PBE0-D3(BJ)//ωB97X-D3(BJ) run on gas-phase dissociative electron attachment e⁻ + ZnH(NEtMe) → Zn(NEtMe) + H⁻ (remark: not checked against measurements) finished: 0 K thermochemical threshold energy = 2.78 eV
r2SCAN meta-GGA run on amorphous phase of In-Ga-Zn-O with 1:1:4 cation stoichiometry, Zn atom (bonded to 4 O; 3.85 Å from the defect) at interstitial H (charge -1; as H on metal; nearest metals Ga at 1.6 Å, In at 2.2 Å, Zn at 2.5 Å, In at 3.4 Å and Ga at 3.5 Å) (remark: not checked against measurements; a learned potential made the glass; usually not the lowest form at this charge; includes a lasting rearrangement of the glass; without the cell's charged background, about 0.2 eV higher per unit of positive charge; with the core hole its sign may differ) finished: Zn 1s binding energy shift without final-state effects, relative to the Zn average in the defect-free film = -0.02 eV, initial-state chemical shift of the Zn 1s XPS binding energy from the same atom's defect-free value = -0.03 eV
ωB97M-V//r2SCAN+rVV10 run on a-SiO₂ with a surface OH coverage of 4.1 per nm², reaction [C11H19O2]* + Ru(tmm)(CO)3 → [C11H19O2]Ru(tmm)(CO)2* + CO (Ru(tmm)(CO)3 = tricarbonyl(trimethylenemethane)ruthenium) at a full inhibitor layer of 2,2,6,6-tetramethyl-3,5-heptanedione (enol) (bound by Hthd + OH* → C11H19O2* + H2O; 1.4 per nm²), less one molecule per cell,, A = 1.45 nm² per cell (remark: not checked against measurements; from a constrained structure, not a true saddle; one patch of a glass that a learned potential made; the slab has a lower form) finished: TS energy relative to separated reactants = 3.36 eV, energy barrier with respect to the adsorbed state = 4.24 eV
r2SCAN ΔSCF on r2SCAN+rVV10 geometries run on hydroxylated monoclinic HfO2(-111), with 2.3 terminal OH and 2.3 bridging OH per nm², Cl atom (bonded to Si, and to Hf of the surface; one of 3 alike) of intact adsorbed Si2Cl6, coverage 0.76 per nm² (remark: not checked against measurements; partly dissociated, with a bond stretched by over 18%; at best metastable, as a reacted form is lower) finished: Cl 2p3/2 core-level shift with respect to Si-bound Cl in gaseous Si₂Cl₆ = -2.88 eV, Cl 2p3/2 BE shift, initial-state part (reference: Cl bonded to Si in gas-phase Si₂Cl₆) = -1.36 eV, screening term in ΔEB(Cl 2p3/2) relative to Si-bound Cl in Si₂Cl₆(g) = -1.52 eV
PBEsol on HSE06 geometries run on diamond cubic silicon (Fd3̄m), complex of a substitutional Ga dopant and a C interstitial, charge 0, spin 1/2, about C2v symmetry, nucleus: Ga with 1 C at 1.92 Å and 2 Si at 2.32 Å, part of the defect, 1.92 Å from the atom with the most spin (remark: the isotropic part lacks core polarization) finished: gallium-69 contact hyperfine constant = -56.0 MHz, ⁶⁹Ga anisotropic hyperfine parameter b (A∥ = a + 2b) = 1.33 MHz
scalar-relativistic LDA run on pair of neutral Ti and Tl atoms in vacuum, spin-polarized (unrestricted), lowest state found (remark: unlike r2SCAN's) finished: number of unpaired electrons (nα − nβ) at r = 1.6 Å = 3
PBE0-D3(BJ)//ωB97X-D3(BJ) run on splitting of a free SnBrI₂ molecule into neutral SnBrI and I fragments (remark: not checked against measurements) finished: dissociation energy at 0 K = 1.08 eV
HSE06 hybrid DFT run on O-vacancy defect near the interface of an amorphous Al₂O₃ film on amorphous In₃GaZn₂O₈, a-Al₂O₃ side, 3.2 Å from interface 2, site with 3 Al nearest neighbors (remark: one site in one model; one charge is only metastable; a nearby site is lower; a lower state of another sort isn't counted; not converged with the cell's size; a lower structure may be missing; this method missed its lab check) finished: +2/+1 CTL referenced to the VBM of amorphous In₃GaZn₂O₈ = 4.12 eV, E_CBM(a-In₃GaZn₂O₈) − ε(+2/+1) = -1.86 eV, +2/+1 CTL referenced to the VBM of amorphous Al₂O₃ = 4.47 eV, E_CBM(a-Al₂O₃) − ε(+2/+1) = 0.96 eV, +2/0 CTL referenced to the VBM of amorphous In₃GaZn₂O₈ = 3.45 eV, E_CBM(a-In₃GaZn₂O₈) − ε(+2/0) = -1.18 eV
rev-vdW-DF2 run on Al/Co-terminated CoAl(110) with one Co atom 0.2 Å below the surface replaced by Cu (remark: this method missed its lab check on pure metals) finished: substitution energy of Cu for Co relative to solid Cu and ferromagnetic bulk Co = -0.11 eV, segregation energy E_seg with respect to the same type of site at a depth of 4.1 Å (negative if this site is favoured) = -1.10 eV
r2SCAN meta-GGA run on low-density a-InGaZnO₄ model with ρ = 5.24 g·cm⁻³, In atom (bonded to 5 O; 3.60 Å from the defect) at an O vacancy (charge +2; the missing O was bonded to 2 In, 1 Ga and 1 Zn; nearest metals Zn at 1.9 Å, Ga at 2.0 Å, In at 2.3 Å, In at 3.1 Å and In at 3.6 Å) (remark: such values missed their lab check, which had only other elements; a learned potential made the glass; includes a lasting rearrangement of the glass) finished: ¹¹⁵In NMR quadrupolar coupling parameter C_Q = 173 MHz, electric-field-gradient (EFG) asymmetry η = 0.88
r2SCAN-D4/SMD//B3LYP-D4 run on aqueous oxidation of the Si-Si bond of SiH2(OH)-SiH2CH3 (a cluster model of carbon-doped silicon) by HO2⁻, extra explicit H2O: 3, etchant: 1 mol/L, reaction type: multistep oxidation (remark: this method missed its lab check) finished: ΔGRC relative to isolated reactants (T = 25 °C) = -13.8 kJ/mol, ΔG of TS1 for Si-O bond formation at 25 °C with respect to the separate reactants = 21.0 kJ/mol, G_rel of the intermediate (adduct, 25 °C, separated reactants as reference) = 4.0 kJ/mol, ΔG(25 °C) for separated reactants → TS2 (Si–Si and O–O cleavage with Si–O formation and H transfer) = -4.6 kJ/mol, G(product complex) − G(separated reactants) at 25 °C = -550.6 kJ/mol
transition-state theory on optB88-vdW//r2SCAN+rVV10 run on pristine Cu(111), reaction [C6H4N3]* + HfCp(NMe2)3 → NMe2* + [C6H4N3]Hf(C5H5)(NMe2)2* (HfCp(NMe2)3 = (cyclopentadienyl)tris(dimethylamido)hafnium) at a full inhibitor layer of benzotriazole (bound by benzotriazole → C6H4N3* + ½ H2; 4.7 per nm²), less one molecule per cell,, 1.48 nm² periodic slab, gas held at 10 Pa (remark: not checked against measurements; a higher saddle may lie on the way; a surface atom is drawn up, over an unknown barrier; from a constrained structure, not a true saddle; with estimated vibrations) finished: log10 of the forward rate constant from the adsorbed state (s⁻¹) at 250 °C = -8.2
LAK on r2SCAN geometries run on Ga-Zn-O in the amorphous phase (Ga:Zn at. ratio 2:1), O atom (bonded to 2 Ga and 2 Zn; 3.84 Å from the defect) at an O vacancy holding two H (charge +2; as one H on metal and a hydroxyl; the missing O was bonded to 3 Ga; nearest metals Ga at 1.6 Å, Ga at 2.0 Å, Ga at 2.3 Å, Zn at 3.1 Å and Ga at 3.2 Å) (remark: such values missed their lab check; a learned potential made the glass) finished: C_Q (e²qQ/h) of ¹⁷O = -2.24 MHz
r2SCAN-D4/SMD//B3LYP-D4 run on aqueous reaction in which HF breaks the Ge-Ge bond of the Ge model cluster GeH(GeH₃)(OH)-GeH₃, 3 additional explicit H₂O, etchant at 1 mol L⁻¹, alternative pathway (direct, no adduct) rather than the lowest found (remark: this method missed its lab check; ωB97M-V's barriers for Ge and SiGe are far above those from measured etch rates) finished: activation free energy at 25 °C (largest rise from the reactants or any earlier minimum) = 133.4 kJ/mol
binary-encounter-Bethe (BEB) theory on Hartree-Fock orbitals with an ωB97M-V threshold run on gaseous SnFI2, name: fluorodiiodotin (remark: not checked against measurements) finished: kiz (Maxwellian, Te = 2 eV) = 6e-16 m³/s, kiz (Maxwellian, Te = 3 eV) = 4.6e-15 m³/s, kiz (Maxwellian, Te = 5 eV) = 2.6e-14 m³/s, kiz (Maxwellian, Te = 10 eV) = 1.2e-13 m³/s
transition-state theory on PBEsol with r2SCAN+rVV10's prefactor run on isolated Cu adatom on Rh(100) (remark: the same calculation in r2SCAN+rVV10 missed its lab check on barriers) finished: hop frequency per pathway in the easiest direction at 25 °C = 13 s⁻¹, hop frequency per pathway in the easiest direction at 100 °C = 2600 s⁻¹, hop frequency per pathway in the easiest direction at 250 °C = 1.1e+06 s⁻¹, hop frequency per pathway in the easiest direction at 400 °C = 3e+07 s⁻¹